[r2SCAN+rVV10] orthorhombic MoPt2 in Immm, (110) slab: workfunction = 5.33 eV
[a photodiode's simulation (drift-diffusion from r2SCAN and HSE06, with an input set by hand)] SnSe2 in Fdd2, wavelength: 470, thickness: 400, diameter: 20, bias: 0.8, gap: HSE06, bands: semilocal, shift: -0.28 (remark: with an input set by hand): photodiode f_3dB = 20.61 GHz, QE (λ = 470 nm) = 100 %, bandwidth-efficiency product = 20.56 GHz, J_sat = 1042.4 A/cm²
[r2SCAN+rVV10] Cu2ZnGeTe4 in I-42m: calculated Eg = 0.00 eV
[r2SCANh] Tb3GaO6 in Cmc21: clamped-ion dielectric permittivity ε(∞) = 3.75, lowest optical phonon frequency at Γ = 76 cm-1, frequency of the highest optical mode at the Γ point (LO–TO splitting included) = 695 cm-1